{"compound": "layered hexagonal MoMgN2", "method": "DFT (LDA)", "calculated smallest direct gap [eV]": 1.645}
{"compound": "rhombohedral B2PSb", "space_group": "R3m, rhombohedral", "method": "r2SCAN50", "calculated smallest direct gap [eV]": 4.398}